β-MoSi2 (P6222), Te on Si's site by DD-RSH-CAM -> d_NN(Te–Mo) at q = +1 2.63 Å, off-centre displacement of the Te atom at charge +1 0.01 Å, d_NN(Te–Mo) at q = 0 2.64 Å, off-centre displacement of the Te atom at charge 0 0.01 Å